Relaxed structures from a DFT study of these cases:
- Ca on Ga's site with added H near the interface of Al2O3 on GaN(0001)
- Ca on Ga's site near the interface of Al2O3 on GaN(0001)

They can include metastable forms and reference structures, such as a clean host or a free molecule. Learned potentials proposed many of the starting structures, and made any amorphous part.

A periodic cell (Al52CaGa74H4N75O79, net moment 1 μB), relaxed in r2SCAN:
285
Lattice="11.4785 0 0 -0.4415 11.47 0 -0.3313 -0.3754 23.6772" pbc="T T T"
N 7.865 5.501 0.03
N 0.795 10.091 0.026
N 8.743 2.461 0.101
N 2.529 4.009 0.067
N 10.957 4.788 0.116
N 6.964 8.555 0.14
N 6.542 0.175 0.215
N 0.337 1.69 0.178
N 4.752 6.267 0.159
N 1.686 7.065 0.241
N 3.908 9.369 0.183
N 10.05 7.836 0.284
N 9.158 10.891 0.278
Ga 5.163 1.486 0.663
Ga 2.159 2.198 0.689
Ga 7.359 3.742 0.669
Ga 4.314 4.472 0.745
Ga 2.545 10.63 0.74
Ga 8.3 0.736 0.841
Ga 10.476 3.012 0.762
Ga 1.227 5.246 0.793
Ga 9.58 6.007 0.797
Ga 6.558 6.753 0.767
Ga 3.483 7.574 0.809
Ga 0.346 8.362 0.831
Ga 5.674 9.832 0.818
Ga 10.969 11.34 0.794
Ga 8.685 9.084 0.876
N 5.188 1.448 2.646
N 2.113 2.209 2.651
N 10.5 2.98 2.708
N 7.395 3.734 2.663
N 4.308 4.494 2.703
N 1.228 5.266 2.73
N 9.612 6.018 2.741
N 6.53 6.791 2.723
N 3.44 7.563 2.739
N 5.653 9.86 2.749
N 2.539 10.625 2.7
N 10.955 11.378 2.733
N 8.284 0.699 2.763
N 0.357 8.336 2.762
N 8.721 9.093 2.791
Ga 3.432 0.945 3.324
Ga 0.355 1.708 3.341
Ga 5.64 3.219 3.324
Ga 6.505 0.19 3.359
Ga 8.726 2.489 3.361
Ga 2.549 3.979 3.352
Ga 10.943 4.756 3.379
Ga 7.841 5.503 3.353
Ga 4.763 6.277 3.352
Ga 1.677 7.046 3.383
Ga 10.057 7.808 3.378
Ga 6.958 8.572 3.4
Ga 3.873 9.357 3.356
Ga 0.796 10.116 3.414
Ga 9.173 10.887 3.381
N 6.507 0.184 5.306
N 3.425 0.953 5.271
N 0.347 1.717 5.287
N 8.736 2.474 5.316
N 5.642 3.229 5.282
N 2.541 3.985 5.309
N 10.941 4.76 5.33
N 7.845 5.518 5.302
N 4.759 6.29 5.305
N 1.673 7.035 5.32
N 10.052 7.808 5.317
N 6.968 8.587 5.34
N 3.877 9.347 5.296
N 9.163 10.882 5.317
N 0.781 10.111 5.361
Ga 8.278 0.684 5.949
Ga 5.179 1.454 5.938
Ga 7.403 3.741 5.941
Ga 4.313 4.501 5.917
Ga 6.529 6.796 5.942
Ga 3.429 7.57 5.942
Ga 11.365 -0.057 5.968
Ga 2.102 2.199 5.957
Ga 10.505 2.974 5.965
Ga 1.226 5.261 5.98
Ga 9.606 6.031 5.957
Ga 0.339 8.299 5.983
Ga 8.75 9.095 5.962
Ga 5.634 9.868 5.952
Ga 2.571 10.639 5.956
N 2.722 10.683 7.845
N 11.244 0.062 7.86
N 8.242 0.69 7.903
N 5.186 1.487 7.887
N 2.094 2.189 7.929
N 10.491 3.004 7.928
N 7.404 3.746 7.891
N 4.31 4.516 7.866
N 9.57 6.006 7.909
N 6.536 6.813 7.891
N 3.424 7.573 7.901
N 0.305 8.126 7.88
N 8.777 9.094 7.921
N 5.671 9.87 7.904
N 1.227 5.217 7.956
Ga 6.486 0.209 8.536
Ga 8.725 2.46 8.518
Ga 5.637 3.249 8.494
Ga 2.576 3.958 8.533
Ga 7.827 5.52 8.547
Ga 4.763 6.303 8.478
Ga 6.999 8.61 8.503
Ga 3.895 9.371 8.514
Ga 9.153 10.914 8.536
Ga 3.45 0.936 8.559
Ga 0.312 1.714 8.579
Ga 10.897 4.773 8.562
Ga 1.67 7.016 8.551
Ga 10.06 7.756 8.564
Ca 0.775 10.113 8.753
N 5.624 3.253 10.426
N 4.777 6.32 10.408
N 6.998 8.659 10.444
N 6.47 0.246 10.496
N 3.382 0.906 10.547
N 8.729 2.451 10.466
N 2.6 3.964 10.505
N 7.806 5.525 10.517
N 10.071 7.743 10.546
N 3.837 9.374 10.486
N 9.21 10.884 10.515
N 0.336 1.646 10.618
N 10.872 4.75 10.55
N 1.69 7.024 10.572
Ga 7.382 3.714 11.044
Ga 1.224 5.199 11.002
Ga 5.642 9.912 11.04
Ga 10.457 2.943 11.123
Ga 4.374 4.556 11.063
Ga 6.509 6.864 11.059
Ga 3.485 7.579 11.086
Ga 8.781 9.103 11.088
N 0.793 9.992 11.074
Ga 8.257 0.675 11.158
Ga 5.138 1.526 11.164
Ga 2.119 2.209 11.202
Ga -0.156 -0.108 11.348
Ga 9.521 6.007 11.269
Ga 2.615 10.626 11.328
Ga 0.311 8.132 11.364
H 8.322 0.609 12.694
O 1.097 5.009 12.84
O 6.603 7.371 12.827
O 4.795 1.941 12.941
O 7.313 3.367 12.872
O 4.771 4.773 12.91
O 3.892 7.502 12.893
O 9.11 8.961 12.926
O 5.375 9.971 12.869
O 1.831 2.432 13.05
O 10.383 2.988 13.07
O 9.046 6.129 13.142
O -0.214 10.724 13.112
O 0.223 7.813 13.247
O 2.624 10.862 13.19
Al 5.602 3.311 13.74
Al 8.158 7.67 13.654
Al 0.495 3.566 13.785
Al 5.324 8.35 13.802
Al 8.719 2.899 13.88
Al 4.037 6.055 13.917
Al 0.847 6.33 13.978
Al 4.252 10.853 13.952
Al 10.576 9.161 14.131
Al 1.18 11.174 14.378
Al 2.834 2.42 14.539
O 8.631 1.327 14.747
O -0.298 5.205 14.836
O 2.446 6.174 14.768
O 6.987 8.607 14.848
Al 9.341 5.726 14.923
O 5.505 0.489 15.028
O 4.115 3.605 15.004
O 4.311 9.399 14.988
O 0.381 0.797 15.144
O 5.103 6.838 15.056
O 9.662 7.628 15.116
O 6.638 2.982 15.231
O 8.968 4.006 15.183
O 9.444 10.247 15.219
O 2.985 0.794 15.301
O 0.715 9.646 15.254
Al 10.117 0.508 15.379
O 1.344 3.153 15.357
Al 7.006 1.184 15.6
O 7.541 5.938 15.66
Al 7.96 9.636 15.947
Al 6.511 7.31 16.13
Al 7.459 4.219 16.294
Al 4.473 0.856 16.524
Al 2.432 6.496 16.511
Al 0.621 1.974 16.632
Al -0.152 5.062 16.639
O 7.245 11.092 16.551
Al 4.346 3.971 16.734
Al 4.086 9.156 16.675
O 10.316 1.448 16.841
O 2.596 8.222 16.835
O 0.748 6.51 16.867
Al 0.982 9.095 16.905
O 9.736 5.822 16.962
Al 9.623 7.607 17.038
O 7.972 8.27 17.087
O 6.141 1.442 17.217
O 3.818 2.387 17.314
O 5.924 4.532 17.374
O 3.229 5.221 17.421
O 5.335 8.043 17.352
O 10.769 8.904 17.441
O -0.004 3.553 17.512
O 3.975 10.754 17.46
O 8.502 3.821 17.776
Al 9.556 2.461 18.034
Al 7.144 0.366 18.08
O 1.484 1.373 18.098
O 1.559 9.854 18.478
Al 9.064 5.359 18.7
O 8.491 1.187 18.758
Al 3.343 2.34 19.016
O 9.698 7.223 19.001
Al 5.075 7.676 19.07
Al 10.267 9.305 19.127
Al 1.529 -0.017 19.201
Al 5.902 4.648 19.207
O 5.903 10.792 19.249
O 8.675 10.124 19.338
O -0.633 11.018 19.318
Al 0.315 3.465 19.386
O 2.142 3.675 19.35
O 10.715 4.963 19.44
Al 2.927 5.325 19.375
O 4.649 6.011 19.422
O 1.672 6.645 19.446
O 3.747 8.811 19.413
Al 4.088 10.653 19.362
O 10.561 2.198 19.505
O 3.396 0.607 19.59
Al 9.86 0.501 19.679
O 4.832 3.276 19.683
O 7.542 5.216 19.705
Al 1.944 8.447 19.655
Al -0.194 6.667 19.818
O 6.505 8.093 19.934
Al 7.112 9.688 19.864
O 0.116 8.5 20.078
O 1.583 -0.278 21.131
O 6.737 2.084 21.337
O 0.537 3.625 21.304
O 3.045 5.142 21.296
O 3.976 10.622 21.316
O 9.322 0.629 21.408
O 3.403 2.289 21.528
O 5.812 4.78 21.526
O 2.042 8.652 21.468
Al 5.252 2.945 21.568
O 8.966 3.859 21.572
O 10.785 6.318 21.553
O 7.241 9.762 21.631
Al 3.164 0.459 21.676
Al 7.608 5.137 21.656
O 8.026 6.925 21.72
O 4.83 7.647 21.731
O 10.023 9.266 21.724
Al 0.477 9.596 21.764
Al 8.351 2.135 21.894
Al 2.235 3.647 21.861
Al 10.61 4.519 21.917
Al 6.634 8.071 21.886
Al 4.48 5.9 21.978
Al 3.666 9.006 22.012
Al 9.633 7.529 22.139
Al 8.763 10.48 22.141
H -0.02 1.291 22.835
H 6.247 -0.229 22.872
H 1.349 6.718 22.898
N 3.095 0.514 23.64
N 5.262 2.87 23.636

A periodic cell (Al52CaGa74H4N75O79, net moment 1 μB), relaxed in r2SCAN:
285
Lattice="11.4785 0 0 -0.4415 11.47 0 -0.3313 -0.3754 23.6772" pbc="T T T"
N 7.857 5.499 0.031
N 0.79 10.089 0.033
N 8.735 2.46 0.099
N 2.523 4.009 0.066
N 10.949 4.788 0.108
N 6.959 8.553 0.141
N 6.537 0.174 0.215
N 0.332 1.687 0.18
N 4.747 6.264 0.16
N 1.68 7.065 0.244
N 3.902 9.367 0.185
N 10.044 7.834 0.288
N 9.152 10.891 0.281
Ga 5.158 1.485 0.659
Ga 2.156 2.199 0.682
Ga 7.351 3.74 0.664
Ga 4.308 4.47 0.741
Ga 2.54 10.628 0.739
Ga 8.294 0.736 0.836
Ga 10.47 3.013 0.752
Ga 1.219 5.243 0.785
Ga 9.573 6.003 0.791
Ga 6.552 6.751 0.765
Ga 3.48 7.571 0.804
Ga 0.341 8.361 0.831
Ga 5.669 9.83 0.814
Ga 10.965 11.337 0.793
Ga 8.679 9.083 0.872
N 5.186 1.446 2.646
N 2.111 2.209 2.648
N 10.496 2.979 2.704
N 7.393 3.731 2.664
N 4.306 4.491 2.703
N 1.225 5.262 2.726
N 9.609 6.014 2.738
N 6.528 6.788 2.723
N 3.439 7.559 2.737
N 5.651 9.857 2.748
N 2.535 10.623 2.707
N 10.953 11.376 2.739
N 8.28 0.699 2.762
N 0.354 8.335 2.768
N 8.716 9.09 2.789
Ga 3.431 0.947 3.317
Ga 0.355 1.712 3.329
Ga 5.639 3.218 3.322
Ga 2.547 3.979 3.349
Ga 3.873 9.352 3.349
Ga 6.502 0.187 3.356
Ga 8.724 2.488 3.358
Ga 10.941 4.754 3.375
Ga 7.838 5.5 3.351
Ga 4.762 6.273 3.35
Ga 1.678 7.039 3.374
Ga 10.05 7.802 3.369
Ga 6.954 8.568 3.397
Ga 0.794 10.114 3.416
Ga 9.165 10.883 3.369
N 6.507 0.18 5.306
N 3.428 0.957 5.266
N 0.349 1.724 5.278
N 8.739 2.471 5.316
N 5.644 3.227 5.281
N 2.542 3.983 5.309
N 10.943 4.758 5.33
N 7.845 5.514 5.301
N 4.76 6.287 5.304
N 1.678 7.027 5.312
N 10.044 7.801 5.309
N 6.967 8.583 5.339
N 3.88 9.34 5.29
N 9.155 10.877 5.309
N 0.778 10.111 5.387
Ga 11.346 -0.04 5.932
Ga 8.275 0.684 5.949
Ga 5.184 1.454 5.94
Ga 7.404 3.738 5.944
Ga 4.315 4.499 5.921
Ga 6.53 6.792 5.945
Ga 3.432 7.565 5.946
Ga 2.594 10.645 5.942
Ga 2.105 2.201 5.961
Ga 10.505 2.975 5.968
Ga 1.228 5.255 5.985
Ga 9.604 6.023 5.96
Ga 0.332 8.271 5.963
Ga 8.746 9.089 5.962
Ga 5.637 9.864 5.954
N 11.172 0.137 7.826
N 2.78 10.694 7.826
N 8.249 0.688 7.902
N 5.202 1.485 7.885
N 2.101 2.184 7.929
N 10.497 2.997 7.929
N 7.413 3.74 7.893
N 4.317 4.51 7.867
N 9.573 5.99 7.909
N 6.543 6.807 7.891
N 3.43 7.568 7.898
N 0.296 8.059 7.854
N 8.784 9.088 7.919
N 5.678 9.865 7.9
N 1.233 5.209 7.956
Ga 8.731 2.457 8.537
Ga 5.645 3.247 8.508
Ga 4.77 6.298 8.49
Ga 7.002 8.599 8.519
Ga 3.906 9.354 8.54
Ga 6.49 0.197 8.552
Ga 3.466 0.939 8.586
Ga 0.331 1.733 8.636
Ga 2.588 3.954 8.551
Ga 10.908 4.769 8.583
Ga 7.829 5.515 8.564
Ga 1.688 7.006 8.58
Ga 10.059 7.74 8.591
Ca 0.754 10.117 8.575
Ga 9.135 10.898 8.582
N 5.636 3.249 10.432
N 4.788 6.313 10.413
N 7.004 8.655 10.45
N 6.488 0.239 10.497
N 3.401 0.908 10.547
N 8.742 2.445 10.475
N 2.608 3.958 10.513
N 7.815 5.523 10.525
N 10.077 7.738 10.549
N 3.863 9.367 10.486
N 9.228 10.881 10.528
N 0.349 1.63 10.631
N 10.88 4.738 10.557
N 1.703 7.01 10.569
N 0.812 9.986 10.815
Ga 1.231 5.202 11.015
Ga 10.475 2.922 11.147
Ga 7.395 3.71 11.058
Ga 4.382 4.55 11.074
Ga 6.517 6.862 11.078
Ga 3.492 7.579 11.089
Ga 8.789 9.101 11.099
Ga 5.642 9.911 11.06
Ga 8.281 0.662 11.177
Ga 5.15 1.513 11.171
Ga 2.129 2.197 11.22
Ga 9.536 6.012 11.284
Ga 0.35 8.22 11.312
Ga 2.542 10.592 11.271
Ga -0.503 11.256 11.372
H 8.306 0.609 12.71
O 1.098 5.027 12.847
O 6.599 7.383 12.841
O 4.814 1.93 12.941
O 7.323 3.369 12.88
O 4.775 4.773 12.918
O 3.893 7.502 12.892
O 9.087 8.973 12.934
O 5.356 9.986 12.879
O 1.832 2.45 13.063
O 10.39 2.998 13.085
O 9.037 6.13 13.142
O 0.214 7.847 13.216
O -0.309 10.787 13.203
O 2.58 10.864 13.153
Al 5.605 3.305 13.746
Al 8.157 7.679 13.673
Al 0.499 3.592 13.799
Al 5.31 8.37 13.811
Al 8.725 2.896 13.896
Al 4.031 6.06 13.921
Al 4.201 10.879 13.944
Al 0.836 6.372 13.96
Al 10.572 9.222 14.104
Al 1.139 11.165 14.356
Al 2.821 2.419 14.56
O 8.649 1.321 14.756
O -0.298 5.228 14.834
O 2.434 6.192 14.766
Al 9.335 5.731 14.921
O 6.97 8.616 14.864
O 5.522 0.475 15.024
O 4.115 3.603 15.003
O 4.274 9.411 14.98
O 5.089 6.846 15.066
O 9.633 7.621 15.116
O 0.428 0.798 15.242
O 6.648 2.976 15.23
O 8.973 4.011 15.195
O 3.02 0.783 15.276
O 0.719 9.636 15.257
O 9.438 10.242 15.265
Al 10.151 0.503 15.381
O 1.341 3.171 15.375
Al 7.016 1.173 15.598
O 7.53 5.937 15.666
Al 7.948 9.64 15.965
Al 6.501 7.313 16.134
Al 7.455 4.22 16.296
Al 4.483 0.854 16.509
Al 2.427 6.5 16.51
Al -0.153 5.071 16.636
O 7.228 11.091 16.571
Al 0.613 1.992 16.664
Al 4.338 3.97 16.734
Al 4.075 9.164 16.668
O 10.302 1.464 16.852
O 0.746 6.514 16.883
O 2.593 8.222 16.857
Al 0.978 9.095 16.904
O 9.735 5.825 16.977
Al 9.614 7.61 17.027
O 7.962 8.268 17.102
O 6.135 1.453 17.214
O 3.804 2.383 17.299
O 5.915 4.53 17.374
O 3.222 5.221 17.423
O 5.326 8.054 17.355
O 10.768 8.894 17.447
O -0.001 3.572 17.527
O 3.973 10.759 17.465
O 8.489 3.826 17.785
Al 9.526 2.458 18.045
Al 7.123 0.373 18.087
O 1.493 1.419 18.158
O 1.554 9.862 18.484
Al 9.055 5.365 18.706
O 8.471 1.185 18.775
Al 3.289 2.328 18.986
O 9.691 7.225 19.018
Al 5.067 7.679 19.068
Al 10.262 9.304 19.123
Al 1.523 -0.017 19.218
Al 5.886 4.642 19.202
O 5.894 10.795 19.26
O -0.639 11.022 19.311
Al 0.302 3.464 19.391
O 2.129 3.689 19.367
Al 2.919 5.329 19.375
O 4.641 6.015 19.428
O 3.741 8.814 19.43
O 8.673 10.124 19.355
Al 4.081 10.654 19.363
O 10.541 2.202 19.51
O 10.695 4.958 19.475
O 1.663 6.648 19.456
O 3.389 0.605 19.605
Al 9.851 0.499 19.68
O 4.804 3.275 19.677
O 7.527 5.216 19.709
Al 1.938 8.45 19.655
Al -0.201 6.67 19.824
O 6.495 8.094 19.939
Al 7.105 9.688 19.865
O 0.11 8.508 20.086
O 1.572 -0.278 21.141
O 6.724 2.082 21.338
O 0.527 3.612 21.313
O 3.034 5.147 21.303
O 3.972 10.623 21.327
O 9.317 0.629 21.413
O 3.396 2.287 21.545
O 5.8 4.774 21.529
O 2.035 8.651 21.474
Al 5.235 2.941 21.551
O 8.952 3.858 21.575
Al 7.596 5.134 21.648
O 10.788 6.325 21.565
O 7.235 9.76 21.635
Al 3.16 0.459 21.674
O 8.02 6.923 21.725
O 4.825 7.645 21.741
O 10.018 9.265 21.738
Al 0.469 9.592 21.764
Al 8.34 2.134 21.889
Al 2.228 3.647 21.854
Al 10.6 4.521 21.899
Al 6.628 8.069 21.883
Al 4.473 5.899 21.976
Al 3.66 9.005 22.009
Al 9.627 7.528 22.141
Al 8.757 10.479 22.14
H -0.025 1.287 22.836
H 6.24 -0.231 22.871
H 1.34 6.72 22.901
N 3.089 0.511 23.645
N 5.256 2.867 23.639

A periodic cell (Al52CaGa74H4N75O79, charge +1), relaxed in r2SCAN:
285
Lattice="11.4785 0 0 -0.4415 11.47 0 -0.3313 -0.3754 23.6772" pbc="T T T"
N 7.856 5.499 0.034
N 0.79 10.088 0.033
N 8.735 2.46 0.101
N 2.523 4.008 0.063
N 10.947 4.787 0.107
N 6.959 8.553 0.143
N 6.536 0.174 0.216
N 0.331 1.687 0.179
N 4.747 6.264 0.16
N 1.679 7.064 0.243
N 3.902 9.366 0.184
N 10.042 7.834 0.291
N 9.152 10.892 0.281
Ga 5.157 1.486 0.653
Ga 2.155 2.199 0.675
Ga 10.47 3.013 0.748
Ga 7.349 3.74 0.66
Ga 4.306 4.469 0.735
Ga 2.539 10.627 0.733
Ga 8.294 0.736 0.833
Ga 1.218 5.242 0.778
Ga 9.572 6.003 0.787
Ga 6.551 6.75 0.76
Ga 3.479 7.571 0.798
Ga 0.34 8.36 0.826
Ga 5.668 9.83 0.808
Ga 10.965 11.337 0.788
Ga 8.678 9.084 0.869
N 5.188 1.444 2.646
N 2.111 2.207 2.646
N 10.498 2.977 2.704
N 7.395 3.73 2.665
N 4.306 4.49 2.702
N 1.226 5.26 2.725
N 9.61 6.012 2.739
N 6.529 6.786 2.723
N 3.439 7.557 2.735
N 5.652 9.856 2.746
N 2.537 10.621 2.705
N 10.955 11.374 2.737
N 8.282 0.697 2.763
N 0.355 8.333 2.767
N 8.718 9.09 2.789
Ga 3.433 0.945 3.311
Ga 0.356 1.707 3.33
Ga 5.64 3.216 3.317
Ga 2.548 3.975 3.343
Ga 7.84 5.498 3.347
Ga 4.763 6.27 3.345
Ga 3.875 9.349 3.342
Ga 6.504 0.185 3.352
Ga 8.727 2.486 3.356
Ga 10.943 4.751 3.372
Ga 1.678 7.037 3.369
Ga 10.051 7.801 3.365
Ga 6.956 8.566 3.392
Ga 0.796 10.111 3.412
Ga 9.17 10.882 3.371
N 6.509 0.181 5.304
N 3.428 0.958 5.261
N 0.349 1.719 5.281
N 8.74 2.47 5.316
N 5.644 3.228 5.279
N 2.542 3.982 5.307
N 10.942 4.756 5.329
N 7.845 5.514 5.3
N 4.759 6.287 5.302
N 1.678 7.025 5.311
N 10.044 7.8 5.307
N 6.968 8.582 5.337
N 3.883 9.339 5.287
N 9.16 10.877 5.311
N 0.782 10.108 5.381
Ga 5.183 1.456 5.936
Ga 7.403 3.739 5.942
Ga 4.313 4.499 5.918
Ga 6.528 6.792 5.943
Ga 3.43 7.565 5.942
Ga 5.637 9.866 5.949
Ga 2.592 10.646 5.933
Ga 11.349 -0.042 5.96
Ga 8.277 0.684 5.952
Ga 2.103 2.2 5.959
Ga 10.505 2.973 5.971
Ga 1.226 5.255 5.983
Ga 9.602 6.024 5.959
Ga 0.331 8.275 5.961
Ga 8.746 9.091 5.961
N 11.211 0.098 7.848
N 2.794 10.694 7.815
N 8.251 0.683 7.902
N 5.203 1.486 7.881
N 2.1 2.183 7.928
N 10.5 2.996 7.93
N 7.413 3.739 7.889
N 4.315 4.51 7.865
N 9.571 5.989 7.908
N 6.542 6.807 7.889
N 3.429 7.566 7.895
N 0.298 8.053 7.851
N 8.784 9.088 7.917
N 5.678 9.865 7.896
N 1.232 5.208 7.953
Ga 8.735 2.453 8.537
Ga 5.647 3.246 8.506
Ga 4.772 6.295 8.491
Ga 7.006 8.596 8.52
Ga 3.913 9.347 8.538
Ga 6.495 0.198 8.55
Ga 3.47 0.938 8.583
Ga 0.324 1.711 8.628
Ga 2.588 3.951 8.553
Ga 10.906 4.764 8.585
Ga 7.83 5.512 8.565
Ga 1.69 7 8.58
Ga 10.061 7.736 8.591
Ca 0.795 10.091 8.615
Ga 9.157 10.902 8.577
N 5.634 3.25 10.427
N 4.785 6.314 10.411
N 7 8.656 10.446
N 6.484 0.24 10.493
N 3.396 0.905 10.544
N 8.74 2.444 10.473
N 2.606 3.96 10.511
N 7.813 5.523 10.524
N 10.075 7.738 10.548
N 3.855 9.367 10.481
N 9.224 10.882 10.528
N 0.346 1.632 10.63
N 10.877 4.74 10.556
N 1.7 7.012 10.566
N 0.806 9.985 10.87
Ga 1.226 5.202 11.021
Ga 7.392 3.711 11.06
Ga 4.38 4.551 11.079
Ga 6.514 6.862 11.084
Ga 3.488 7.579 11.096
Ga 8.785 9.105 11.105
Ga 5.64 9.915 11.062
Ga 8.275 0.665 11.18
Ga 5.146 1.517 11.172
Ga 2.124 2.2 11.224
Ga 10.47 2.926 11.152
Ga 9.531 6.012 11.292
Ga 0.34 8.207 11.337
Ga 2.548 10.599 11.294
Ga -0.524 11.279 11.377
H 8.3 0.603 12.712
O 1.096 5.028 12.848
O 6.605 7.386 12.839
O 4.808 1.937 12.935
O 7.32 3.365 12.877
O 4.78 4.776 12.913
O 3.897 7.502 12.891
O 9.095 8.971 12.933
O 5.355 9.985 12.876
O 1.83 2.45 13.06
O 10.386 2.999 13.083
O 9.04 6.129 13.143
O 0.217 7.839 13.223
O -0.295 10.784 13.194
O 2.588 10.861 13.162
Al 5.603 3.306 13.749
Al 8.161 7.679 13.681
Al 0.494 3.593 13.804
Al 5.316 8.368 13.817
Al 8.72 2.898 13.9
Al 4.037 6.058 13.924
Al 0.84 6.366 13.974
Al 4.208 10.876 13.952
Al 10.573 9.215 14.122
Al 1.147 11.167 14.374
Al 2.82 2.42 14.56
O 8.646 1.321 14.754
O -0.296 5.22 14.837
O 2.442 6.188 14.765
Al 9.338 5.73 14.929
O 6.974 8.619 14.862
O 5.518 0.485 15.021
O 4.115 3.606 14.998
O 4.284 9.411 14.984
O 5.095 6.848 15.063
O 9.637 7.626 15.115
O 0.418 0.797 15.238
O 6.649 2.979 15.227
O 8.971 4.013 15.195
O 3.014 0.781 15.276
O 0.714 9.632 15.257
O 9.436 10.249 15.259
Al 10.142 0.51 15.393
O 1.343 3.167 15.371
Al 7.015 1.177 15.601
O 7.535 5.943 15.663
Al 7.948 9.644 15.966
Al 6.504 7.316 16.139
Al 7.452 4.225 16.295
Al 4.482 0.857 16.513
Al 2.433 6.507 16.508
Al -0.145 5.084 16.641
O 7.23 11.096 16.57
Al 0.614 2.001 16.667
Al 4.333 3.974 16.732
Al 4.081 9.168 16.673
O 10.301 1.483 16.852
O 0.744 6.545 16.852
O 2.602 8.226 16.853
Al 0.975 9.077 16.904
O 9.738 5.827 16.974
Al 9.612 7.612 17.034
O 7.961 8.271 17.1
O 6.135 1.456 17.214
O 3.8 2.386 17.294
O 5.911 4.536 17.368
O 3.214 5.221 17.422
O 5.328 8.054 17.357
O 10.761 8.901 17.446
O 0.022 3.589 17.529
O 3.975 10.763 17.466
O 8.486 3.832 17.784
Al 7.118 0.373 18.089
Al 9.512 2.459 18.051
O 1.496 1.421 18.156
O 1.55 9.856 18.48
Al 9.053 5.368 18.708
O 8.467 1.184 18.778
Al 3.284 2.326 18.981
O 9.689 7.224 19.016
Al 5.067 7.679 19.07
Al 10.263 9.311 19.122
Al 1.524 -0.018 19.213
Al 5.883 4.643 19.197
O 5.893 10.794 19.261
O -0.639 11.028 19.308
Al 0.302 3.466 19.391
O 2.131 3.687 19.378
Al 2.915 5.331 19.376
O 4.638 6.015 19.428
O 1.655 6.649 19.447
O 3.74 8.814 19.433
O 8.674 10.127 19.362
Al 4.081 10.655 19.365
O 10.537 2.207 19.506
O 10.69 4.96 19.481
O 3.388 0.605 19.605
Al 9.851 0.503 19.683
O 4.804 3.274 19.672
O 7.522 5.218 19.708
Al 1.935 8.45 19.654
Al -0.206 6.673 19.828
O 6.496 8.094 19.94
Al 7.105 9.69 19.867
O 0.106 8.511 20.087
O 1.572 -0.28 21.14
O 6.721 2.077 21.342
O 0.523 3.609 21.315
O 3.029 5.153 21.305
O 3.972 10.624 21.328
O 9.319 0.632 21.416
O 3.399 2.288 21.548
Al 5.233 2.939 21.542
O 5.798 4.771 21.532
O 2.033 8.647 21.475
O 8.947 3.859 21.576
Al 7.593 5.134 21.642
O 10.787 6.327 21.569
O 7.232 9.761 21.638
Al 3.159 0.459 21.668
O 8.018 6.921 21.728
O 4.826 7.644 21.743
O 10.018 9.266 21.744
Al 2.227 3.647 21.844
Al 0.468 9.59 21.76
Al 8.339 2.134 21.887
Al 10.597 4.522 21.893
Al 6.627 8.069 21.88
Al 4.472 5.899 21.972
Al 3.659 9.004 22.003
Al 9.624 7.53 22.14
Al 8.756 10.48 22.138
H -0.027 1.286 22.835
H 6.24 -0.231 22.872
H 1.339 6.719 22.9
N 3.089 0.511 23.645
N 5.256 2.867 23.642
